{"compound": "magnesium zinc oxide (MgZnO2)", "space_group": "Cm", "system": "-1.6% biaxial strain in the (001) plane", "method": "r²SCAN", "unit cell dimension a [Å]": 11.56, "b [Å]": 3.212, "c lattice constant [Å]": 7.730, "crystal density [g/cm^3]": 4.339, "⟨dNN⟩ [Å]": 1.956, "minimum first-shell distance around Zn [Å]": 1.959}
{"compound": "AgCuZnGeTe4", "space_group": "I-4", "method": "SevenNet-0 (machine-learned potential)", "cell volume per atom [Å³/atom]": 29.7}
{"compound": "oxygen", "space_group": "P4_2/mnm", "method": "SCAN+rVV10", "magnetic moment [μB per atom]": 1.00}
{"compound": "HfPt2Ni intermetallic", "space_group": "I4/mmm", "method": "PBEsol", "cell volume per atom [Å³/atom]": 14.9}
{"compound": "barium gallium tantalum oxide (Ba2GaTaO6)", "space_group": "Fm-3m", "method": "HSE06", "E_form [eV/atom]": -2.87}
{"compound": "2H-copper aluminum oxide", "space_group": "P6_3/mmc", "system": "+2.25% shear strain between [1-100] and [0001]", "method": "HSE06", "calculated lowest direct bandgap [eV]": 3.983, "ΔE vs. the undeformed cell [meV per atom]": 0.558, "stress in shear [GPa]": 0.781}
{"compound": "magnesium zinc sulfide (Mg4ZnS5)", "space_group": "R3m", "system": "-0.75% uniaxial strain along [11-20]", "method": "HSE06", "cell volume per atom [Å³/atom]": 22.0}
{"compound": "barium cobalt germanide (BaCo2Ge)", "space_group": "P6_3/mmc", "method": "r²SCAN", "E_form [eV/atom]": -0.19}
{"compound": "Y6ScBN8", "space_group": "P2/m", "method": "r²SCAN", "directionally averaged hole effective mass (harmonic mean) [m_0]": 0.428}
{"compound": "yttrium scandium oxide (Y2Sc2O)", "space_group": "P4/mmm", "system": "at 8 GPa", "method": "PBEsol", "density of electronic states g(E) within roughly 0.2 eV on either side of the Fermi level [states/eV per atom]": 0.976}
{"compound": "ZrMn2 intermetallic", "space_group": "Fd-3m", "method": "WC", "magnetic moment [μB per atom]": 0.56}
{"compound": "Cs2FeBrF6", "space_group": "I4/mmm", "system": "+2.4% uniaxial strain along [110]", "method": "HSE12", "maximum local spin moment [Bohr magnetons]": 4.363}